Computed values

Calculations on CoRuTa (space group P6₃/mmc) with DFT-PBEsol yield a density of electronic states g(E) within roughly 0.2 eV on either side of the Fermi level of 0.657 states/eV per atom. With SCAN, we obtain for L12 Ru₃Nb (-1% [001] uniaxial strain) a V/N of 14.3 Å^3/atom.